ScZr₂Ga₂ in P4/mbm
functional: r2SCAN
cell volume per atom: 20.0 Å³/atom